Calculated properties

r²SCAN gives ordered Ba0.5Sr0.5In3 (space group P-6m2) a bulk modulus of 31 GPa. r²SCAN gives Hf3ZrN (space group Immm) a mean Bader basin volume (Hf) of 21.1 Å³, a mean Bader basin volume (Zr) of 17.6 Å³ and a mean Bader basin volume (N) of 11.8 Å³.